Calculated properties

compound	symmetry	method	volume [Å³/atom]
ZrMoSe4	P2/m	r2SCAN+rVV10	22.6